Simulation summary

WMoSe2Te2 in P3m1, +0.75% biaxial strain in the (0001) plane / rVV10 / minimum optical phonon frequency ω_min at the Γ point (imaginary modes negative) 14.15 cm-1
Hg2Zn5S6Se in R3m / SevenNet-l3i5 (machine-learned potential) / minimum optical phonon frequency ω_min at the Γ point (imaginary modes negative) 19.29 cm-1
ZnSnN2 (zinc tin nitride) in R3m / MACE-MPA-0 (machine-learned potential) / minimum optical phonon frequency ω_min at the Γ point (imaginary modes negative) 82.91 cm-1
HfSnO4 (hafnium tin oxide) in Cmmm, +4.5% shear strain between [010] and [001] / DFT-PBEsol / minimum optical phonon frequency ω_min at the Γ point (imaginary modes negative) 118.4 cm-1